Within HSE, NbCu₂TlS₄ (Ama2) is found to have a net magnetic moment of 0.00 μB per atom.
Ca3SiO4Br2 (P-1) was studied in r²SCAN+rVV10, where its bulk modulus equals 58 GPa.
CuLi (R3̄m) was studied in r²SCAN, where its phonon-limited resistivity at 300 K along the best direction in r2SCAN equals 8.33 μΩ cm, its ratio of the highest to the lowest resistivity by direction in r2SCAN equals 2.09, its phonon-limited resistivity at 77 K by Ziman's formula in r2SCAN equals 1.70 μΩ cm, its rise of the phonon-limited resistivity with temperature at 300 K in r2SCAN equals 0.365 % per K, its Drude lifetime of the electrons at 300 K in r2SCAN equals 11.3 fs and its plasma energy in r2SCAN equals 6.56 eV.
Within r²SCAN, GaZnBO₄(112̄0) (R3) is found to have a surface energy of 1.08 J/m².
Within HSE, LiHg2InS4 (I-42m) is found to have a calculated band gap of 1.77 eV.
SnIn₃Pt₃NiTi₄Li₃ (Cm) was studied in r²SCAN+rVV10, where its shear modulus equals 68 GPa and its Young's modulus equals 176 GPa.
SnBi₂PbBa₄O₁₂ (P4/m) was studied in r²SCAN, where its formation energy equals -2.09 eV per atom.
RhAlAu₂O₄ (P3̄m1) was studied in r²SCAN, where its volume equals 11.9 Å³ per atom.
AlMn₂Na₅F₁₂ (P1̄) was studied in r²SCAN+U, where its largest atomic moment equals 4.16 μB, its magnetisation equals 0.00 T and its lead of parallel spins over the best other order equals -6 meV per magnetic atom.
Within HSE06+D3, ZnBr₂ (Ibam) is found to have a calculated band gap of 4.77 eV.
Within linear response in r²SCAN, CaZnAlGe2 (P3m1) (spin-orbit: if heavy) is found to have an electron-phonon coupling λ of 0.40.
Within r²SCAN's bands and phonons, by Fröhlich's formula, K₂Se₃ (Cmc2₁) is found to have a Fröhlich coupling α of the more strongly coupled carrier, with r2SCAN's phonons of 2.3.
AlW₂B₂ (P4/mbm) was studied in r²SCAN+rVV10, where its shear modulus equals 178 GPa and its Young's modulus equals 448 GPa.
WTaTi₂C₄ (P2/m) was studied in r²SCAN, where its logarithmic mean energy of the phonons that couple in r2SCAN equals 22.5 meV, its London penetration depth without defects in r2SCAN equals 50 nm, its coherence length without defects in r2SCAN equals 39 nm, its spread of the superconducting gap over the Fermi surface in r2SCAN equals 52 %, its product of λ and the phonons' mean square energy in r2SCAN equals 1396 meV² and its depairing current density without defects equals 105 MA/cm².
Au3Sn2 (R-3m) was studied in r²SCAN+rVV10, where its density equals 12.54 g/cm³, its energy above competing phases equals 46 meV/atom, its cohesive energy equals 3.74 eV/atom and its states at Fermi level equals 0.37 per eV per atom.
Within r²SCAN+U, NiMgO₂ (P4/mmm) (temperature: 300) is found to have a share of the heat-carrying phonons' scattering that is by four-phonon collisions at 300 K by the Boltzmann equation in r2SCAN+U of 7.0 % and a free path beyond which half of the heat is carried at 300 K by the Boltzmann equation in r2SCAN+U of 293.6 nm.